Computed values

weberite-type Ca2O7Sb2, Ca vacancy, Wyckoff position 4c at (0.25, 0.25, 0.25) / r2SCAN with HSE06 band edges / unpaired electrons (charge -1): 1 / unpaired electrons (charge -2): 0.00
Y(SeO3)F [P21/m], (001) surface, ending in YF over 2 O, from the bulk band edges / hybrid DFT (HSE06) / ionization energy: 6.62 eV
Ba3Mg2Sb4 [C2/m], (010) face, Ba3Mg2Sb4-terminated, with Ba3Mg2Sb4 beneath / r2SCAN+rVV10 / work function: 3.33 eV
CaLa3O4Se3 [Amm2], (010) surface, ending in CaLa3O4Se3 over CaLa3O4Se3 / DFT (r2SCAN) / outer atoms move out from slab middle (Ca): -0.37 Å / outer atoms move out from slab middle (La): -0.17 Å / outer atoms move out from slab middle (O): -0.11 Å
AgLa3Se7Si [P6_3], Se vacancy, Wyckoff position 6c at (0.11, 0.59, 0.72) / hybrid DFT (HSE06) (remark: further charges may be stable) / transition level above valence band (+2/0): 1.21 eV / transition level below conduction band (+2/0): 1.15 eV
3C-SiC [F-43m], Fe on Si's site, in the growth that favours it most / r2SCAN with HSE06 band edges / formation energy with Fermi level in mid gap: 3.25 eV
La3YO6 [R-3], Y on La's site / r2SCAN with HSE06 band edges / unpaired electrons (charge +2): 0.00 / unpaired electrons (charge +1): 1 / unpaired electrons (charge 0): 0.00 / unpaired electrons (charge -1): 1
AlCu2GaTe4 [I-4], Ga-site Mg / r2SCAN+rVV10 with HSE06 band edges / transition level above valence band (0/-1): 0.04 eV / transition level below conduction band (0/-1): 1.55 eV
3R-AgInO2, In-site Ni / r2SCAN with HSE06 band edges / zero phonon line (electron capture at charge +1): 0.88 eV / relaxation energy (electron capture at charge +1): 0.62 eV / mean phonon energy (electron capture at charge +1): 57 meV / lower bound on the Huang Rhys factor (electron capture at charge +1): 11.0 / classical barrier to nonradiative capture (electron capture at charge +1): 0.03 eV
Nb2Si [Pnma], (100) face, terminated by half a layer of Si, with Nb beneath / DFT (r2SCAN) / outer atoms move out from slab middle (Si): -0.12 Å
TiS2 [P63mc] / r2SCAN+rVV10 / layer thickness between outermost nuclei: 2.81 Å / layer strain when freed: 0.0 % / layer spacing in the crystal: 5.85 Å / shortest contact between layers: 3.62 Å
Ga3Al2P3S3 [Pmm2], Ga on Al's site, in the growth that favours it most / r2SCAN with HSE06 band edges / formation energy with Fermi level in mid gap: -0.10 eV